Simulation summary

Calculations on the tetragonal Ni6SiS2(1 0 0) surface in I4mm, #107 (6.9 Å slab) with hybrid DFT (HSE06) yield a theoretical E_gap of 0.0 eV.
With hybrid DFT (HSE06), we obtain for the tetragonal ordered Sr0.8Ca0.2O(0 0 1) surface in I4/m, #87 (5.1 Å slab) a theoretical E_gap of 3.3 eV.
With hybrid DFT (HSE06), we obtain for a 2D slab of triclinic In2SiS3 in P-1, #2 (3L) (remark: doubtful: the k-points may have missed a band edge, or a crossing of bands) a theoretical E_gap of 2.4 eV.
With hybrid DFT (HSE06), we obtain for the (10-10) facet of trigonal indium antimonide (In3Sb2) in P-3m1, #164 (4.2 Å slab) a theoretical E_gap of 0.0 eV.
With DFT-PBEsol, we obtain for the (11-20) facet of trigonal strontium magnesium arsenide (SrMg2As2) in P-3m1, #164 (8.8 Å slab) a theoretical E_gap of 1.2 eV.
Calculations on the tetragonal ordered Ba2As0.5P0.5(1 0 1) surface in P4/mmm, #123 (8.8 Å slab) with DFT-PBEsol (remark: doubtful: the gap is so narrow that the bands may be crossed or inverted) yield a theoretical E_gap of 0.1 eV.
Calculations on the tetragonal MgCu2SiSe4(1 0 0) surface in I-42m, #121 (5.7 Å slab) with hybrid DFT (HSE06) (remark: doubtful: the cells may differ in a second way, such as a distortion that only some of them made, so their differences needn't come from the stated change) yield a theoretical E_gap of 3.5 eV.
With DFT (r2SCAN), we obtain for tetragonal YSc4 intermetallic in I4/mmm, #139 a theoretical E_gap of 0.0 eV.
Calculations on orthorhombic CaCu2In intermetallic in Pmma, #51 with hybrid DFT (HSE06) yield a theoretical E_gap of 0.0 eV.
Calculations on Y4Ru4Ga in C2/m with mBEEF yield a theoretical E_gap of 0.0 eV.
With DFT-PBEsol, we obtain for the (1 0 0) facet of orthorhombic NbW2 intermetallic in Cmmm, #65 (9.6 Å slab) a theoretical E_gap of 0.0 eV.
Calculations on the (11-20) surface of SrLaZn2Si2 in P-3m1 (8.4 Å film) with r2SCAN+D4 yield a theoretical E_gap of 0.0 eV.